{"compound": "Ga₃AsBi₂", "space_group": "Cmc2₁, No. 36", "method": "PET-OMat-S (machine-learned potential)", "remark": "metallic, and in good metals electrons carry most of the heat; the lattice part leaves out scattering by electrons, so may be too high", "lowest q = 0 optical phonon frequency ν_opt (minus sign if imaginary) [cm⁻¹]": 22.81, "orientation-averaged phonon thermal conductivity at 300 K [W m-1 K-1]": 4.745, "direction-averaged lattice contribution to the thermal conductivity at 300 K with every element isotopically pure [W m-1 K-1]": 4.760}